First-principles data

(110) cubic LaNiBi surface in F-43m, 9.4 Å film by PET-OMat-S (machine-learned potential) → E<sub>surf</sub> 0.80 J/m2
tetragonal Sr<sub>6</sub>NbO<sub>8</sub> in I4/mmm, S substitutional on O (6-fold site), 1 in 16 by r²SCAN+D3(BJ) → substitution energy E<sub>sub</sub> 3.15 eV
trigonal Fe<sub>2</sub>Si in P-3m1, Cr substitutional on Fe (next to 3 Fe and 5 Si), 1 in 24 by PET-OMat-S (machine-learned potential) → substitution energy E<sub>sub</sub> 0.57 eV
BaMnFeP2 in I-4m2, (100) surface, 3.8 Å film by HSE06 → calculated bandgap 0.00 eV
Au3Sb2 in Pbam, (010) surface, 4.2 Å film by r2SCAN → E<sub>surf</sub> 0.36 J/m2
Ca3Mg3In2 in P-62m, neutral Mg-on-In antisite, 24-atom cell by r²SCAN+rVV10 → electronic density of states near the Fermi level (within about 0.4 eV) 0.603 states/eV per atom
tetragonal Pd<sub>4</sub>Pt<sub>4</sub>SiGe<sub>3</sub> in I4mm by r2SCAN → electronic density of states near the Fermi level (within about 0.4 eV) 0.190 states/eV per atom, maximum zone-centre phonon frequency ω<sub>max</sub> of the modelled cell 403.2 cm-1, E<sub>mix</sub> (ref. PdPtGe and PdPtSi, both P4/nmm) 1.257 meV/atom
tetragonal Y<sub>2</sub>ScGa<sub>9</sub> in P4/mmm, neutral Y self-interstitial, 24-atom cell, from the pure elements by r2SCAN (remark: doubtful) → E<sub>f</sub> 1.44 eV
K2Pb2AsSb in P3m1, Bi substituting for Sb, 1 in 4 by revTPSS → calculated widest band gap in the vicinity of the Fermi level 0.349 eV, calculated HOMO-LUMO gap 0.349 eV
orthorhombic Ta<sub>3</sub>WIr<sub>4</sub> in Pmmm, Ag substitutional on Ir (next to 4 Ir and 8 Ta), 1 in 16 by r2SCAN → electronic density of states near the Fermi level (within about 0.4 eV) 0.578 states/eV per atom
Mn2FeGa in Fm-3m, (110) surface, 6.1 Å film by SOGGA → WF 4.56 eV
(100) tetragonal KMnCl<sub>3</sub> surface in P4/mbm, 3.4 Å film by r2SCAN (remark: not the ground state) → calculated bandgap 2.25 eV
orthorhombic Ti<sub>5</sub>Al<sub>3</sub> in Fmmm by rMS-RPBEl (remark: doubtful: it includes the strain energy of another functional's geometry) → enthalpy of formation -0.29 eV per atom
YSc2N3 in P21/m, (100) surface, 5.6 Å film by LDA (remark: doubtful: it includes the strain energy of another functional's geometry) → E<sub>surf</sub> 2.97 J/m2
Pt7Cu5 in Pmm2, neutral Pt vacancy (site 5 of 5), 36-atom cell by PBEsol → electronic density of states near the Fermi level (within about 0.4 eV) 0.778 states/eV per atom
alpha-Ti in P63/mmc, (10-11) surface, 6.6 Å film by r2SCAN → E<sub>surf</sub> 2.13 J/m2; vs experimental value: Ti (P63/mmc): mean surface energy = 1.7 J/m²